First-principles data

Q: What does optB88-vdW give for CuSn2Sb [R3m]?
A: The near-Fermi-level density of states (DOS, window half-width ≈ 0.2 eV) is 0.490 states/eV per atom.

Task: estimate the HSE result for In3Ga5As8 [R3m] (fixed In3Ga5P8 cell).
Answer: calculated minimum direct energy gap 1.216 eV